Simulation summary

Crystal & Symmetry & Functional & Calculated band-gap energy [eV] \\
\hline
Cu2SbSe3 & C2/m & HSE06 & 0.00 \\
SrCaCuSe3 & Cmcm & HSE06 & 0.00 \\
monoclinic LiHP$_{2}$O$_{6}$ & No. 15 & HSE06 & 7.76 \\
monoclinic Sr$_{2}$Cu$_{2}$S$_{3}$ & No. 12 & r2SCAN & 1.60 \\
monoclinic C$_{6}$H$_{9}$NO$_{6}$ & No. 9 & HSE06 & 6.69 \\
triclinic Ra$_{2}$Cu$_{2}$VF$_{12}$ & No. 2 & HSE06 & 3.25 \\
trigonal CsCdIrBr$_{6}$ & No. 149 & HSE06 & 3.42 \\
hexagonal BaZn$_{5}$ & No. 191 & r2SCAN & 0.00 \\
orthorhombic SrNbO$_{3}$ & - & HSE06 & 0.00 \\
CdCr2SeS3 & Imm2 & r2SCAN & 1.19 \\
rhombohedral KAgAl$_{2}$Cl$_{8}$ & No. 148 & HSE06 & 5.34 \\
Na2LiAsS4 & I-42m & r2SCAN & 1.98 \\
triclinic CsMn(HSO$_{4}$)(SO$_{4}$)·2H$_{2}$O & No. 1 & HSE06 & 5.63 \\
monoclinic Ag$_{3}$TaI$_{2}$F$_{6}$ & No. 12 & HSE06 & 3.52 \\
rhombohedral BaAgSeBr & No. 166 & r2SCAN+rVV10 & 1.90 \\
Na2Ba6Mn2Ru2O17 & P63/mmc & HSE06 & 2.87 \\
orthorhombic Y$_{2}$Ir$_{5}$Zn$_{5}$ & No. 47 & r2SCAN & 0.00 \\
Ca8Au2Sn & C2/m & r2SCAN & 0.00 \\
monoclinic KPuGeS$_{3}$ & No. 11 & HSE06 & 1.44 \\
monoclinic KLiInAs$_{2}$ & No. 12 & HSE06 & 0.60 \\
monoclinic lutetium nickelate & - & HSE06 & 1.25 \\
monoclinic HfP$_{2}$S$_{8}$ & No. 12 & HSE06 & 1.73 \\
monoclinic AgPuS$_{2}$ & No. 11 & HSE06 & 2.52 \\
hexagonal Ta$_{3}$Te$_{2}$Se$_{4}$ & No. 187 & HSE06 & 0.00 \\